First-principles data

[AM05] Y6AsPSb4 (Cmmm) (remark: doubtful: it includes the strain energy of another functional's geometry): ΔH_mix relative to Y3PSb2 (I4/mmm) and Y3AsSb2 (I4/mmm) = 0.842 meV/atom